## HfZrO4 in Pc, Pt_Hf defect, polar orthorhombic phase, Hf and Zr in alternate (001) planes, charge -1, spin 1/2, about C1 symmetry, nucleus: Pt with 5 O at 2.02 to 2.20 Å, part of the defect and with the most spin
HSE06 results
remark: transition-metal guests' couplings missed their lab check; much of the isotropic part may be the PAW potential's error; the orbital term is left out, and may be large
smallest-magnitude principal ¹⁹⁵Pt HFCC: 1225 MHz
intermediate-magnitude principal value of the ¹⁹⁵Pt hyperfine tensor: 1454 MHz
largest-magnitude principal value of the ¹⁹⁵Pt hyperfine tensor: 2034 MHz
core-polarisation contribution to the ¹⁹⁵Pt Fermi-contact hyperfine constant: -1229 MHz